First-principles data

Q: What does HSE give for a Ru-for-Ti substitution ($\mathrm{Ru_{Ti}}$) in rutile O$_2$Ti (P4$_2$/mnm) (charge +2, spin 1, about C2 symmetry, nucleus: Ti with 6 O at 1.89 to 2.13 Å, 3.66 Å from the atom with the most spin, mean of 2 alike) (remark: hardly checked against measurements for such a metal)?
A: The principal value of A(⁴⁷Ti) with the smallest magnitude is -1.00 MHz, the ⁴⁷Ti hyperfine matrix eigenvalue with the second-largest absolute value is -1.00 MHz, the ⁴⁷Ti principal hyperfine coupling constant (largest in magnitude) is -1.72 MHz and the core correction A$_{1c}$ to the isotropic ⁴⁷Ti HFCC is 0.14 MHz.